DFT results

With r²SCAN, we obtain for triclinic Y6Bi17CoO36 [P1] a shear modulus of 27 GPa and a Young's modulus of 69 GPa.
With HSE, we obtain for triclinic RuCd8Sn7Sb8As8 [P1] a calculated band gap of 0.49 eV.
With r²SCAN+rVV10, we obtain for monoclinic Ag8Hg3PdGe4Te8S8 [C2] a net moment of 0.00 μB/atom.
With r²SCAN, we obtain for Li60Ta11AsO60 [C2/m] a volume of 9.6 Å³/atom.